Co1 Ni3 Sn2 V2 (space group Pn-3m); SCAN; N(E) within ~0.4 eV of E<sub>F</sub>: 0.905 states/eV per atom; degree of spin polarisation around E<sub>F</sub>: 36.68 %; largest local spin magnetic moment μ<sub>spin</sub>: 1.620 μ_B
Fe2 Si2 Y1 (space group I4/mmm), Cu<sub>Fe</sub> defect, 1 in 10; DFT (PBEsol); N(E) within ~0.4 eV of E<sub>F</sub>: 0.766 states/eV per atom
Ti2CN (space group Pmm2), neutral N interstitial, 32-atom cell; DFT (PBE); N(E) within ~0.4 eV of E<sub>F</sub>: 0.590 states/eV per atom
BaCaNb2O6 (space group Amm2); DFT (PBE); N(E) within ~0.4 eV of E<sub>F</sub>: 0.262 states/eV per atom
Zn1 Zr2 (space group Fmmm); DFT (PBE); N(E) within ~0.4 eV of E<sub>F</sub>: 0.935 states/eV per atom
B2 Co1 Ni1 (space group Amm2); DFT (PBEsol); N(E) within ~0.4 eV of E<sub>F</sub>: 0.476 states/eV per atom; Voigt–Reuss–Hill shear modulus: 140.3 GPa; Young's modulus (Voigt–Reuss–Hill average): 364.8 GPa; Poisson's ratio ν<sub>H</sub> in the Hill approximation: 0.300
S2 Se2 Ta1 W1 (space group P3m1), P<sub>S</sub> defect (next to 3 W), 12.5% P; rev-vdW-DF2; N(E) within ~0.4 eV of E<sub>F</sub>: 0.483 states/eV per atom
As1 Fe2 Li2 P1 (space group P4mm); DFT (PBEsol); N(E) within ~0.4 eV of E<sub>F</sub>: 0.537 states/eV per atom